Calculations on Ho<sub>2</sub>ScHfRe<sub>6</sub>Os<sub>2</sub> [P3m1, trigonal] with DFT (PBEsol) (remark: 4f moments left out) yield a magnetic moment per atom of 0.00 μB/atom. With r2SCAN+rVV10, we obtain for NbMoS [P4/nmm, tetragonal] a sliding barrier ΔE<sub>slide</sub> of 11.28 meV Å⁻² and an interlayer sliding barrier (at the harder gap if there are two) of 11.28 meV Å⁻².